Q: What does PBEsol on r²SCAN+rVV10 geometries give for a freestanding (111)-oriented monoclinic ZrO2 (P21/c) thin film with a thickness of 6 cation layers (bare, doped with 1 Si for Zr per 49 Å² cell, dopants in the outermost cation layer) (remark: the same calculation in r2SCAN+rVV10 missed its lab check)?
A: The segregation energy from the film's middle (negative if favorable) is -1.614 eV per Si.